Simulation summary

Within DFT-HSE06, a vanadium interstitial defect in elemental silicon (Si) (charge +2, spin 3/2, about Td symmetry, nucleus: Si with 4 Si at 2.35 to 2.36 Å, 5.96 Å from the atom with the most spin, mean of 12 alike) is found to have a net spin on the atom (in its Voronoi cell) of 0.002 electrons and a net p spin on the atom (in its PAW sphere) of 0.001 electrons.
the Σ33(225)[1$\bar{1}$0] symmetric tilt GB in bcc Ta was studied in DFT-PBEsol (remark: the same calculation in r2SCAN missed its lab check; may depend on the cell's size), where its grain boundary energy equals 1.063 J/m².
Within DFT-PBEsol, anatase-phase TiO$_{2}$ in which 2 Sc and 2 Ta replace Ti atoms in a cell of 8 formula units (lowest arrangement found, stress-free, space group P-1, the ideal anatase cell's axes a ≤ b, single domain at 0 K and fixed strain) (remark: the same calculation in r2SCAN+rVV10 missed its lab check) is found to have a lowest principal static permittivity of 17.7, a middle principal static permittivity of 54.7 and a highest principal static permittivity of 56.9.
the complexation equilibrium [Co(H$_{2}$O)$_{6}$]²⁺ + CH$_{2}$N$_{5}$⁻ ⇌ [Co(CH$_{2}$N$_{5}$)(H$_{2}$O)$_{5}$]⁺ + H$_{2}$O in water (ligand, in any protonation state: 5-aminotetrazolate) was studied in PBE0-D3(BJ)/SMD//B3LYP-D4 with 12 explicit outer waters (remark: the same calculation in ωB97M-V/SMD missed its lab check; the method's mean absolute error on like measurements is 2.2 log units), where its log10 of the binding constant at 25 °C equals 5.8.
Within HSE06 on r²SCAN geometries, an O atom (bonded to 4 In; 3.85 Å from the defect) at interstitial H (charge +1; as a hydroxyl; nearest metals In at 2.9 Å, In at 2.9 Å, In at 2.9 Å, In at 3.1 Å and In at 3.1 Å) in amorphous In2O3 (remark: such values missed their lab check; a learned potential made the glass) is found to have a quadrupole coupling C_Q of ¹⁷O of 2.32 MHz.
the CH$_{2}$C(C)CCH_ads → CH$_{2}$CC_ads + CHC_ads step on the Ru/Si-terminated surface of CsCl-type RuSi(110) was studied in rev-vdW-DF2 (remark: this method missed its lab check), where its activation barrier from the adsorbed reactant equals 1.27 eV.
Within DFT-r2SCAN, an O atom (bonded to 1 Ga and 2 Zn; 3.75 Å from the defect) at an O vacancy holding two H (charge +2; as one H on metal and a hydroxyl; the missing O was bonded to 1 Ga and 2 Zn; nearest metals Ga at 1.8 Å, Zn at 2.5 Å, Zn at 2.8 Å, In at 3.1 Å and Ga at 3.7 Å) in amorphous InGaZnO4 of low density (4.75 g/cm³) (remark: not checked against measurements; a learned potential made the glass; without the cell's charged background, about 0.2 eV higher per unit of positive charge; with the core hole its sign may differ) is found to have an initial-state O 1s binding-energy shift (relative to its element's mean in the defect-free film) of -0.14 eV and an initial-state O 1s binding-energy shift (relative to the same atom without the defect) of 0.26 eV.
gas-phase ligand exchange between SiH$_{2}$Cl$_{2}$ and Al(CH$_{3}$)$_{3}$ to form SiH$_{2}$ClCH$_{3}$ and Al(CH$_{3}$)$_{2}$Cl was studied in transition-state theory with Eckart tunneling on CCSD(T)//ωB97X-D3(BJ) (remark: not checked against measurements), where its log10 of the rate constant in cm³ molecule⁻¹ s⁻¹ (100 °C, high-pressure limit) equals -25.4, its log10 of the rate constant in cm³ molecule⁻¹ s⁻¹ (200 °C, high-pressure limit) equals -23.2, its log10 of the rate constant in cm³ molecule⁻¹ s⁻¹ (300 °C, high-pressure limit) equals -21.7 and its log10 of the rate constant in cm³ molecule⁻¹ s⁻¹ (400 °C, high-pressure limit) equals -20.6.
Within RPBE, O at the coincidence interface of Rh(111) with Ti-terminated TiN(111) (one solute atom per 1.00 nm², matched at 16:13 surface cells, rotated by 13.9°, TiN strained by -0.4% and -0.4%) (remark: the same calculation in r2SCAN missed its lab check; an idealized interface, with no sites tried inside the TiN; the conductor would break within itself first) is found to have a Rice-Wang change in the work of separation per solute atom (negative if embrittling) (solute on the Rh fracture surface) of -0.64 eV.
Within DFT-HSE06, interstitial H near the interfaces of the Hf$_{0.5}$Zr$_{0.5}$O$_{2}$/SiO$_{2}$ stack on Si(001) (4.8 Å into the amorphous Hf0.5Zr0.5O2 from interface 2, the first interface of SiO2 with Hf0.5Zr0.5O2, bonded to 1 O at charge +1, bonded to 1 Hf + 2 Zr at charge -1) (remark: one site in one model; the H stays a proton, with its electrons on the stack's own atoms; this method missed its lab check) is found to have an isotropic Zr-91 hyperfine coupling of the atom with the most spin (charge state 0) of -104.7 MHz.
Interstitial Si in 4H-SiC (P63mc) (4H polytype, charge +2, C3v symmetry) was studied in PBEsol at r²SCAN's lattice, where its mean distance from Si to 3 C neighbours (for the defect's Si) equals 1.865 Å.
Within optB88-vdW//r²SCAN+rVV10, the reaction O-[C3H9Si]* + Ta(NMe2)5 → O-Ta(NMe2)4* + [C3H9Si]NMe2 (Ta(NMe2)5 = pentakis(dimethylamido)tantalum) at a full inhibitor layer of (dimethylamino)trimethylsilane (bound by SiMe3(NMe2) + H* → SiC3H9* + C2H7N; 0.7 per nm²) on methylated a-SiO$_{2}$ slab modeling SiOCH, bearing 2.8 Si-CH$_{3}$ groups and 1.4 OH groups per nm² (1.45 nm² cell) (remark: not checked against measurements; one patch of a glass that a learned potential made; the slab may have a lower form) is found to have a reaction energy (from the separated reactants to the adsorbed products) of -0.87 eV.
Within r²SCAN+rVV10//rev-vdW-DF2, Al(C2H5)2(acac) adsorbed on Al/Rh-terminated RhAl(110) (acac: acetylacetonate) (remark: the same calculation in rev-vdW-DF2 missed its lab check on binding energies) is found to have a harmonic free energy of adsorption at 10 Pa (200 °C) of -0.35 eV, a harmonic free energy of adsorption at 10 Pa (300 °C) of 0.00 eV and a harmonic free energy of adsorption at 10 Pa (400 °C) of 0.35 eV.
Within PBEsol (partly with r²SCAN force constants) + T-matrix and Boltzmann transport, a Cu interstitial defect in zinc monoxide (ZnO) (charge +1, no free-carrier scattering, 1e20 defects/cm³) (remark: the same calculation in r2SCAN missed its lab check on dopants that give free carriers; the defect's scattering is probably a little low; the longest shear waves are probably too slow) is found to have a mean phonon-defect scattering rate from the force-constant change alone (0.5 THz) of 0.036 ns⁻¹ and a mean phonon-defect scattering rate from the force-constant change alone (1 THz) of 0.78 ns⁻¹.
Within r²SCAN+rVV10, pseudomorphic Re on Ir(111) (1 monolayer) is found to have a work function of 5.62 eV, a shortest distance from the first layer to substrate Ir of 2.62 Å, a Bader charge per atom of the first layer of 0.21 e, a magnitude of the top layer's Hirshfeld spin moment per atom of 0.00 μB and a top layer's d-band centre relative to the Fermi level of -1.09 eV.
Within HSE06 on r²SCAN geometries, an O atom (bonded to 4 Zn; 3.80 Å from the defect) at interstitial H (charge +1; as a hydroxyl; nearest metals Ga at 2.3 Å, Zn at 2.6 Å, Ga at 2.7 Å, Zn at 2.9 Å and Zn at 3.1 Å) in amorphous GaZnO_x (Ga/Zn = 1/5) (remark: such values missed their lab check; a learned potential made the glass) is found to have a quadrupole coupling C_Q of ¹⁷O of 2.91 MHz.